{"formula": "Sr2Pt5Si3", "sg": "Ibam", "xc": "r2SCAN", "states at the Fermi level per eV per atom of its element (Sr 4d)": 0.29, "states at the Fermi level per eV per atom of its element (Pt 5d)": 0.24, "states at the Fermi level per eV per atom of its element (Si 3p)": 0.37}
{"formula": "Sc2IrPt", "sg": "P4/mmm, no. 123", "xc": "r2SCAN", "states at the Fermi level per eV per atom of its element (Sc 3d)": 0.30, "states at the Fermi level per eV per atom of its element (Ir 5d)": 0.32, "states at the Fermi level per eV per atom of its element (Pt 5d)": 0.27}
{"formula": "Ba2Pd6InSi", "sg": "R-3m, no. 166", "xc": "r2SCAN", "states at the Fermi level per eV per atom of its element (Ba 5d)": 0.58, "states at the Fermi level per eV per atom of its element (Pd 4d)": 0.48, "states at the Fermi level per eV per atom of its element (In 5s)": 0.028, "states at the Fermi level per eV per atom of its element (In 5p)": 0.64, "states at the Fermi level per eV per atom of its element (Si 3p)": 1.77}
{"formula": "La2Pd3GeSi4", "sg": "P-4m2", "xc": "r2SCAN", "states at the Fermi level per eV per atom of its element (La 5d)": 0.44, "states at the Fermi level per eV per atom of its element (La 4f)": 0.097, "states at the Fermi level per eV per atom of its element (Pd 4d)": 0.20, "states at the Fermi level per eV per atom of its element (Ge 4s)": 0.064, "states at the Fermi level per eV per atom of its element (Ge 4p)": 0.15, "states at the Fermi level per eV per atom of its element (Si 3p)": 0.31}
{"formula": "Sc2ZrRh", "sg": "P4/mmm, no. 123", "xc": "r2SCAN", "states at the Fermi level per eV per atom of its element (Sc 3d)": 0.48, "states at the Fermi level per eV per atom of its element (Zr 4d)": 1.35, "states at the Fermi level per eV per atom of its element (Rh 4d)": 0.42}
{"formula": "SrAg8In4", "sg": "I4/mmm, no. 139", "xc": "r2SCAN", "states at the Fermi level per eV per atom of its element (Sr 4d)": 0.61, "states at the Fermi level per eV per atom of its element (Ag 4d)": 0.047, "states at the Fermi level per eV per atom of its element (In 5s)": 0.086, "states at the Fermi level per eV per atom of its element (In 5p)": 0.46}
{"formula": "Cu2V6O15", "sg": "P-1, no. 2", "xc": "r²SCAN+U", "states at the Fermi level per eV per atom of its element (Cu 3d)": 0.042, "states at the Fermi level per eV per atom of its element (V 3d)": 0.39, "states at the Fermi level per eV per atom of its element (O 2p)": 0.042}
{"formula": "La2Ni3AgAs4", "sg": "P-4m2, no. 115", "xc": "r2SCAN", "states at the Fermi level per eV per atom of its element (La 5d)": 0.24, "states at the Fermi level per eV per atom of its element (La 4f)": 0.099, "states at the Fermi level per eV per atom of its element (Ni 3d)": 0.56, "states at the Fermi level per eV per atom of its element (Ag 4d)": 0.079, "states at the Fermi level per eV per atom of its element (As 4s)": 0.022, "states at the Fermi level per eV per atom of its element (As 4p)": 0.27}
{"formula": "LaY2Cu", "sg": "P4mm, no. 99", "xc": "r2SCAN", "states at the Fermi level per eV per atom of its element (La 5d)": 1.36, "states at the Fermi level per eV per atom of its element (La 4f)": 0.12, "states at the Fermi level per eV per atom of its element (Y 4d)": 0.68, "states at the Fermi level per eV per atom of its element (Cu 3d)": 0.12}
{"formula": "Ba2SiAsP", "sg": "Pmmn, no. 59", "xc": "r²SCAN+rVV10", "states at the Fermi level per eV per atom of its element (Ba 5d)": 0.19, "states at the Fermi level per eV per atom of its element (Si 3p)": 0.27, "states at the Fermi level per eV per atom of its element (As 4s)": 0.002, "states at the Fermi level per eV per atom of its element (As 4p)": 0.13, "states at the Fermi level per eV per atom of its element (P 3p)": 0.19}
{"formula": "La2Pd4Al3Ge", "sg": "P-4m2, no. 115", "xc": "r2SCAN", "states at the Fermi level per eV per atom of its element (La 5d)": 0.91, "states at the Fermi level per eV per atom of its element (La 4f)": 0.087, "states at the Fermi level per eV per atom of its element (Pd 4d)": 0.22, "states at the Fermi level per eV per atom of its element (Al 3p)": 0.72, "states at the Fermi level per eV per atom of its element (Ge 4s)": 0.022, "states at the Fermi level per eV per atom of its element (Ge 4p)": 0.35}
{"formula": "Sr2Ag4InSn3", "sg": "P-4m2", "xc": "r2SCAN", "states at the Fermi level per eV per atom of its element (Sr 4d)": 0.42, "states at the Fermi level per eV per atom of its element (Ag 4d)": 0.078, "states at the Fermi level per eV per atom of its element (In 5s)": 0.093, "states at the Fermi level per eV per atom of its element (In 5p)": 0.48, "states at the Fermi level per eV per atom of its element (Sn 5s)": 0.039, "states at the Fermi level per eV per atom of its element (Sn 5p)": 0.65}
{"formula": "Ba2SrIn2", "sg": "P4/mbm, no. 127", "xc": "r2SCAN", "states at the Fermi level per eV per atom of its element (Ba 5d)": 0.76, "states at the Fermi level per eV per atom of its element (Sr 4d)": 0.51, "states at the Fermi level per eV per atom of its element (In 5s)": 0.011, "states at the Fermi level per eV per atom of its element (In 5p)": 0.96}
{"formula": "LaYC3", "sg": "I2_13, no. 199", "xc": "r2SCAN", "states at the Fermi level per eV per atom of its element (La 5d)": 0.42, "states at the Fermi level per eV per atom of its element (La 4f)": 0.11, "states at the Fermi level per eV per atom of its element (Y 4d)": 0.38, "states at the Fermi level per eV per atom of its element (C 2p)": 0.20}
{"formula": "SrAgGa", "sg": "C2/m, no. 12", "xc": "r2SCAN", "states at the Fermi level per eV per atom of its element (Sr 4d)": 0.43, "states at the Fermi level per eV per atom of its element (Ag 4d)": 0.036, "states at the Fermi level per eV per atom of its element (Ga 4s)": 0.030, "states at the Fermi level per eV per atom of its element (Ga 4p)": 0.48}
{"formula": "Ti5VRh6", "sg": "Immm, no. 71", "xc": "r2SCAN", "states at the Fermi level per eV per atom of its element (Ti 3d)": 0.72, "states at the Fermi level per eV per atom of its element (V 3d)": 0.75, "states at the Fermi level per eV per atom of its element (Rh 4d)": 0.26}
{"formula": "Zr8Sb", "sg": "I4/mmm, no. 139", "xc": "r2SCAN", "states at the Fermi level per eV per atom of its element (Zr 4d)": 0.92, "states at the Fermi level per eV per atom of its element (Sb 5s)": 0.026, "states at the Fermi level per eV per atom of its element (Sb 5p)": 0.17}
{"formula": "Sc2Au7Zn12", "sg": "P-3, no. 147", "xc": "r2SCAN", "states at the Fermi level per eV per atom of its element (Sc 3d)": 0.84, "states at the Fermi level per eV per atom of its element (Au 5d)": 0.054, "states at the Fermi level per eV per atom of its element (Zn 3d)": 0.006}
{"formula": "FeCoPt2", "sg": "I4/mmm, no. 139", "xc": "r2SCAN", "states at the Fermi level per eV per atom of its element (Fe 3d)": 0.36, "states at the Fermi level per eV per atom of its element (Co 3d)": 0.59, "states at the Fermi level per eV per atom of its element (Pt 5d)": 0.20}
{"formula": "Yb2Pd3Ge5", "sg": "Ibam, no. 72", "xc": "r2SCAN", "states at the Fermi level per eV per atom of its element (Yb 5d)": 0.30, "states at the Fermi level per eV per atom of its element (Yb 4f)": 0.91, "states at the Fermi level per eV per atom of its element (Pd 4d)": 0.17, "states at the Fermi level per eV per atom of its element (Ge 4s)": 0.056, "states at the Fermi level per eV per atom of its element (Ge 4p)": 0.27}
{"formula": "Ca2MnNi2", "sg": "C2/m, no. 12", "xc": "r2SCAN", "states at the Fermi level per eV per atom of its element (Ca 3d)": 0.30, "states at the Fermi level per eV per atom of its element (Mn 3d)": 0.30, "states at the Fermi level per eV per atom of its element (Ni 3d)": 0.31}
{"formula": "GeNbS3", "sg": "Pnma, no. 62", "xc": "r²SCAN+rVV10", "states at the Fermi level per eV per atom of its element (Ge 4s)": 0.054, "states at the Fermi level per eV per atom of its element (Ge 4p)": 0.19, "states at the Fermi level per eV per atom of its element (Nb 4d)": 1.14, "states at the Fermi level per eV per atom of its element (S 3p)": 0.18}
{"formula": "ScZr3", "sg": "Pmm2, no. 25", "xc": "r2SCAN", "states at the Fermi level per eV per atom of its element (Sc 3d)": 0.46, "states at the Fermi level per eV per atom of its element (Zr 4d)": 0.69}
{"formula": "La3YAg2", "sg": "Pmc2_1, no. 26", "xc": "r2SCAN", "states at the Fermi level per eV per atom of its element (La 5d)": 1.08, "states at the Fermi level per eV per atom of its element (La 4f)": 0.12, "states at the Fermi level per eV per atom of its element (Y 4d)": 1.07, "states at the Fermi level per eV per atom of its element (Ag 4d)": 0.068}
{"formula": "Ta3Mn8Zn", "sg": "P3m1, no. 156", "xc": "r2SCAN", "states at the Fermi level per eV per atom of its element (Ta 5d)": 0.67, "states at the Fermi level per eV per atom of its element (Mn 3d)": 0.61, "states at the Fermi level per eV per atom of its element (Zn 3d)": 0.019}
{"formula": "HfRhAl2", "sg": "Cmcm, no. 63", "xc": "r2SCAN", "states at the Fermi level per eV per atom of its element (Hf 5d)": 0.84, "states at the Fermi level per eV per atom of its element (Rh 4d)": 0.35, "states at the Fermi level per eV per atom of its element (Al 3p)": 0.24}
{"formula": "Ta2As", "sg": "Pnnm, no. 58", "xc": "r2SCAN", "states at the Fermi level per eV per atom of its element (Ta 5d)": 0.53, "states at the Fermi level per eV per atom of its element (As 4s)": 0.013, "states at the Fermi level per eV per atom of its element (As 4p)": 0.078}
{"formula": "Zr3Rh2Si3", "sg": "Cmcm, no. 63", "xc": "r2SCAN", "states at the Fermi level per eV per atom of its element (Zr 4d)": 0.97, "states at the Fermi level per eV per atom of its element (Rh 4d)": 0.64, "states at the Fermi level per eV per atom of its element (Si 3p)": 0.21}
{"formula": "CaLaPt8B2", "sg": "P6/mmm", "xc": "r2SCAN", "states at the Fermi level per eV per atom of its element (Ca 3d)": 0.12, "states at the Fermi level per eV per atom of its element (La 5d)": 0.23, "states at the Fermi level per eV per atom of its element (La 4f)": 0.028, "states at the Fermi level per eV per atom of its element (Pt 5d)": 0.32, "states at the Fermi level per eV per atom of its element (B 2p)": 0.18}
{"formula": "BaMg2GaSi", "sg": "I4mm", "xc": "r2SCAN", "states at the Fermi level per eV per atom of its element (Ba 5d)": 0.36, "states at the Fermi level per eV per atom of its element (Ga 4s)": 0.016, "states at the Fermi level per eV per atom of its element (Ga 4p)": 0.69, "states at the Fermi level per eV per atom of its element (Si 3p)": 0.25}
{"formula": "La4Pd2Au5", "sg": "P2/m, no. 10", "xc": "r2SCAN", "states at the Fermi level per eV per atom of its element (La 5d)": 1.02, "states at the Fermi level per eV per atom of its element (La 4f)": 0.11, "states at the Fermi level per eV per atom of its element (Pd 4d)": 0.14, "states at the Fermi level per eV per atom of its element (Au 5d)": 0.059}
{"formula": "Ca5Rh2Bi", "sg": "I4/mcm, no. 140", "xc": "r2SCAN", "states at the Fermi level per eV per atom of its element (Ca 3d)": 0.29, "states at the Fermi level per eV per atom of its element (Rh 4d)": 0.24, "states at the Fermi level per eV per atom of its element (Bi 6s)": 0.035, "states at the Fermi level per eV per atom of its element (Bi 6p)": 0.25}